antiperovskite Mn3CuN [Pm-3m], (111) surface, ending in half a plane of N over Mn3Cu | r2SCAN | mean in-plane tensile surface stress: 0.3 N/m
Pd3Te4 (100) surface [C2/m, #12], Pd termination above Te | r2SCAN | mean in-plane tensile surface stress: -0.1 N/m
ZrPt3Al2 (0001) surface [P6_3/mmc, #194], a half-occupied layer of Pt termination above Al | r2SCAN | mean in-plane tensile surface stress: 2.0 N/m
magnesium selenide (MgSe) [R3m, #160], (11-20) surface, MgSe termination above MgSe | r2SCAN+rVV10 | mean in-plane tensile surface stress: 0.2 N/m